Task: estimate the HISS result for a (001) slab of Ca-Ru-Ga compound CaRuGa2 [Pnma] (8.8 Å slab).
Answer: vacuum work function 3.13 eV